At the dielectric-dependent r²SCAN hybrid on r²SCAN geometries level, Sb_As substitutional defect at a 30° Shockley partial with Ga core in GaAs (No. 216) (Burgers vector 1/6⟨112⟩, line along ⟨110⟩, glide plane (111), core structure: glide set, with its core atoms paired along the line, one defect per 16.0 Å of line) (remark: the same calculation in r2SCAN missed its lab check in Si) shows a defect–dislocation binding energy for q = 0, positive for attraction of 0.25 eV.

At the DFT-PBEsol level, substitutional Re (Ta site) at the 1/2⟨111⟩ dislocation of edge character in Ta (No. 229) (Burgers vector 1/2⟨111⟩, line along ⟨112⟩, glide plane (110), one defect per 8.0 Å of line) (remark: the same calculation in r2SCAN missed its lab check) shows a binding energy to the dislocation (positive = attractive) of 0.07 eV.

At the HSE06 on r²SCAN geometries level, Ga-site Ti at an a+c mixed threading dislocation (TMD) in GaN (No. 186) (Burgers vector 1/3⟨11-23⟩, line along [0001], glide plane (1-100), lowest core structure found, one defect per 10.4 Å of line) (remark: the same calculation in r2SCAN missed its lab check in Si; may not be converged with the cell's size; the clean core glided as it trapped holes) shows a dislocation binding energy for a Fermi level 1 eV above the valence band maximum, positive if attractive of 1.00 eV and a dislocation binding energy for a Fermi level 2.79 eV above the valence band maximum, positive if attractive of 1.78 eV.

According to HSE06 on r²SCAN geometries, interstitial hydrogen at the 30° Shockley partial with an carbon core in SiC (No. 216) (Burgers vector 1/6⟨112⟩, line along ⟨110⟩, glide plane (111), core structure: glide set, with its core atoms paired along the line, one defect per 12.3 Å of line) (remark: the same calculation in r2SCAN missed its lab check in Si; the core shifts or is rebuilt, so it depends on the defects' spacing) has a dislocation binding energy for a Fermi level 0.53 eV above the valence band maximum, positive if attractive of 1.38 eV and a dislocation binding energy for a Fermi level 2.23 eV above the valence band maximum, positive if attractive of 2.67 eV.